First-principles data

compound  space group  case  method  remark  result
amorphous In2O3  -  O atom (bonded to 4 In; 3.04 Å from the defect) at interstitial H (charge -1; as H on metal; nearest metals In at 1.9 Å, In at 2.0 Å, In at 2.8 Å, In at 2.8 Å and In at 3.1 Å)  r²SCAN  such values missed their lab check; a learned potential made the glass; usually not the lowest form at this charge; includes a lasting rearrangement of the glass  C_Q(¹⁷O) -2.32 MHz; asymmetry parameter η of the electric field gradient tensor 0.18
cleavage of the Si–Si bond in the Si cluster model Si(SiH3)2(OH)-SiH3 by aqueous F⁻  -  no further explicit waters, etchant at 1 mol/L, associative path  B3LYP-D4/C-PCM  this method missed its lab check; with so few waters the separated reactants lie too high, so the etchant seems too reactive  Gibbs free energy increase at 25 °C between the two points that define the ωB97M-V barrier 26.6 kJ mol⁻¹
α-Al2O3  -  substitutional Sn impurity at the Al site, charge +1, no free-carrier scattering, 1e20 defects/cm³, averaged over directions  PBEsol (partly with r2SCAN force constants) + T-matrix and Boltzmann transport  the same calculation in r2SCAN missed its lab check on dopants that give free carriers; the defect's scattering is probably a little low  lattice thermal conductivity κ_L at 300 K for a boundary mean free path of 20 nm 10.7 W/(m·K); lattice thermal conductivity κ_L at 300 K for a boundary mean free path of 100 nm 16.2 W/(m·K); lattice thermal conductivity κ_L at 300 K for a boundary mean free path of 1000 nm 22.9 W/(m·K)
an isolated pair of neutral H and Re atoms  -  lowest electronic state found, classical scattering by the repulsive part of the potential, H striking Re at rest, by laboratory energy  scalar-relativistic r2SCAN  not checked against measurements  nuclear stopping cross section per target atom at a projectile energy of 101 eV 1.28 eV Å²; nuclear stopping cross section per target atom at a projectile energy of 302 eV 1.89 eV Å²; nuclear stopping cross section per target atom at a projectile energy of 1005 eV 2.45 eV Å²; nuclear stopping cross section per target atom at a projectile energy of 3016 eV 2.72 eV Å²
initially bare rutile TiO2(110) surface at HCl coverage of 2.6 nm⁻²  -  1.15 nm² cell  r2SCAN+rVV10  from a provisional projection; sensitive to the slab's thickness  avg. ICOHP (O–Ti back bonds, intact), before modification, surface O binding 1 added H -6.06 eV; post-modification mean ICOHP of surviving back bonds to Ti at surface O bonded to 1 added H -3.69 eV
α-cristobalite SiO2(101) slab bearing 4.9 NH2 per square nanometer of surface  -  band of the umbrella of CH3 bonded to Si (3 modes per cell) at the reacting site after the step N-H* + SiMe3(NMe2) → N-SiMe3* + HNMe2, 1.6 nm² cell  PBEsol  such values missed their lab check in r2SCAN+rVV10; one of several forms of this termination; the product may have lower forms  intensity-weighted centroid of the harmonic frequencies 1199 1/cm
substitutional F on the O site in amorphous In-Ga-O (In:Ga = 1:2)  -  at an O site originally bonded to Ga at 1.82 Å, In at 2.10 Å, In at 2.21 Å, Fermi level at the conduction band minimum, against ½F2 and ½O2  HSE06  a learned potential made the glass; not checked against measurements; one site in one model  defect formation energy E^f[X^q] for q = +1 -0.84 eV
H-transfer step from adsorbed CHCHCCHO to the Ir(111) surface, CHCHCCHO* → CHCHCCO* + H*  -  -  rev-vdW-DF2  -  stretched C-H bond length in the TS geometry (bond breaking) 1.49 angstrom; ν‡ (magnitude of the imaginary frequency, fixed slab) 526 1/cm; net adsorbate charge at the transition state from Bader analysis -0.45 e; ZPE correction to the forward barrier -0.16 eV
gaseous Zr2(C8H13O3)2(OiPr)6 in the saturated vapor over solid Zr2(C8H13O3)2(OiPr)6 (C8H13O3 has SMILES CC([O-])=CC(=O)OC(C)(C)C)  -  molecular crystal, space group P-1, 2 formula units per primitive cell  rev-vdW-DF2  this method missed its lab check on differences between like compounds; melting and decomposition are ignored; this method overstates metal-organics' vapor pressures, on average over tenfold; a very soft mode may overstate the entropy and pressure; this functional's sublimation energies depend on the pseudopotentials  mole fraction in the saturated vapor at a total pressure of 1 Torr 0.24
non-crystalline In-Zn oxide of metal composition In:Zn = 1:3  -  O atom (bonded to 1 In and 3 Zn; to 1 In and 2 Zn without the defect; 3.13 Å from the defect) at an O vacancy holding one H (charge -1; as H on metal; the missing O was bonded to 4 Zn; nearest metals Zn at 1.3 Å, Zn at 1.7 Å, Zn at 1.7 Å, Zn at 2.8 Å and In at 3.3 Å)  r²SCAN  such values missed their lab check; a learned potential made the glass; it may ionize in a larger cell; metals trap two of the electrons, and in HSE06 such forms are almost never as stable as charge +1; includes a lasting rearrangement of the glass  C_Q(¹⁷O) 2.17 MHz; asymmetry parameter η of the electric field gradient tensor 0.67
Ti(CH3)Cl3 adsorbed on the N/Ti termination of TiN(100)  -  -  optB88-vdW//rev-vdW-DF2  the same calculation in rev-vdW-DF2 missed its lab check  adsorption energy E_ads (negative = bound) -3.59 eV; E_form using solid Ti and CH4, HCl and H2 gases as references -6.76 eV
Ru(0001) (clean surface)  -  MoF6 adsorbed, 1.01 nm² cell  RPBE//r2SCAN+rVV10  not checked against measurements  molecular adsorption energy, E(surface + molecule) − E(surface) − E(molecule) 0.22 eV
interstitial O2 in amorphous InGaZnO_x (In:Ga:Zn = 4:2:3)  -  at a site beside a void where it rests at charge -1 as a superoxide ion, with O bonded to Zn at 2.10 Å, Zn at 2.17 Å, and O bonded to Zn at 2.05 Å, Zn at 2.48 Å, Fermi level at the conduction band minimum, against O2 gas  r²SCAN  a learned potential made the glass; not checked against measurements, and a related check on crystals missed; without dispersion; one site in one model; includes a lasting rearrangement of the glass  defect formation energy E^f[X^q] for q = -1 0.42 eV
gaseous Zn(NiPr2)⁺  -  cation of: (diisopropylamido)zinc  ωB97M-V//ωB97X-D3(BJ)  a ground state's spin is unsure; the ion is at best metastable  spin multiplicity of the ground state 3
P42/nmc tetragonal Hf0.5Zr0.5O2, Al on 6.25% of cation sites, compensating O vacancies on 1.56% of O sites  -  clamped to the polar phase's (111) plane at -2% biaxial strain, in its own lowest orientation, one quasi-random Hf15Zr15Al2O63 cell  r2SCAN+rVV10  not checked against measurements; the tetragonal cell is distorted, and is tetragonal only on average  orientationally averaged ε_∞ 4.75
atomic Br adsorbed on Si-terminated ZrSi2(021) (axes c < a < b)  -  -  detailed balance with unit sticking on rev-vdW-DF2  this method missed its lab check on binding energies  log10 of the thermal desorption rate constant k_des in s⁻¹ at 200 °C -22.5; log10 of the thermal desorption rate constant k_des in s⁻¹ at 300 °C -16.1; log10 of the thermal desorption rate constant k_des in s⁻¹ at 400 °C -11.6
BOCH(CH2N(CH3)2)(CH3) adsorbed on Ni(111)  -  -  rev-vdW-DF2  this method missed its lab check  E_f vs. BH3(g), H2O(g), CH4(g), NH3(g) and H2(g) 1.16 eV
ligand redistribution SiH(CH3)3(g) + Zn(C2H5)2(g) → SiH(CH2CH3)(CH3)2(g) + Zn(C2H5)(CH3)(g)  -  -  ωB97X-D3(BJ)  -  interatomic distance R(Si-C) of the newly created bond in the first product 1.88 angstrom; Si-C Mayer BO (bond formed, product 1) 1.06; Hirshfeld stockholder charge on the first product's silicon atom 0.35 e; d(Zn–C) of the new bond in the second product 1.94 angstrom; Mayer bond order (MBO) of the newly formed Zn–C bond in the second product 1.01; Hirshfeld charge on Zn in the second product 0.48 e
wurtzite AlN  P63mc  C on Al's site, charge 0, spin 1/2, about Cs symmetry, nucleus: Al with 4 N at 1.87 to 1.94 Å, 2.76 Å from the atom with the most spin, mean of 2 alike  DD-PBE0 on HSE06 geometries  the sign means little, as η is near 1  ²⁷Al quadrupolar coupling constant -3.99 MHz
non-crystalline In-Zn oxide of metal composition In:Zn = 1:2  -  In atom (neighbours O at 2.09, 2.10, 2.12, 2.15 and 2.20 Å; nearest metal Zn at 2.87 Å; 2.54 Å from the defect) at interstitial H (charge 0; as H on metal; nearest metals Zn at 2.2 Å, In at 2.5 Å, In at 2.6 Å, In at 2.9 Å and Zn at 3.0 Å)  HSE06 on r2SCAN geometries  a learned potential made the glass; the structure isn't a minimum in HSE06; this method's Ga and In couplings were 30 to 70% too small in two measured radicals; the isotropic part lacks core polarization; this form is never the stable one in HSE06  ¹¹⁵In hyperfine tensor average (A_xx + A_yy + A_zz)/3 -105 MHz; smallest-magnitude eigenvalue of the In-115 hyperfine matrix -101 MHz; middle eigenvalue of the In-115 hyperfine matrix (ordered by magnitude) -105 MHz; ¹¹⁵In hyperfine interaction along the principal axis of strongest coupling -107 MHz
the reaction Ta(CH3CH(CH2)CH3)F4* + H* → TaF4* + CH3CH(CH3)CH3* on Al-terminated Al3Ta(110)  -  -  rev-vdW-DF2  this method missed its lab check; a lower minimum lies just before the saddle  activation energy E_a (reference: reactants adsorbed separately) 0.30 eV
the gas-phase dissociation TaCl4(NMe2)⁺ → TaCl4⁺ + NMe2  -  -  ωB97M-V//ωB97X-D3(BJ)  not checked against measurements  energy of dissociation at 0 K 1.85 eV
free-standing (101)-cut membrane of rutile-structured GeO2 (P42/mnm) comprising 6 cationic layers  -  2×1 cell, with 1 H2O taken up on each face per 46 Å² cell  LDA on r2SCAN+rVV10 geometries  not checked against measurements  energy relative to bulk rutile (P42/mnm) and isolated H2O at 0 K 301.4 meV per cation
an As dangling bond (backed by one Al, one Ga and one In) near the interface of Al2O3 on As-terminated In0.5Ga0.5As(001)  -  1.1 Å into the In0.5Ga0.5As from interface 1, the upper As-terminated (001) face of In0.5Ga0.5As against Al2O3, total charge +1, reaction: As-H + H on an anion → bare As + H2  HISS  one path at one site in one model; the bonds that change differ from those named; not checked against measurements  E(initial) − E(neutral DB) − E(H2, gas) − E(hole at In0.5Ga0.5As VBM) -0.73 eV; relative TS energy (reference: neutral dangling bond alone + H2 gas + hole at E_v of In0.5Ga0.5As) 0.52 eV; E_final − [E(isolated DB⁰) + E(H2, gas) + E(h⁺ at In0.5Ga0.5As VBM)] -0.43 eV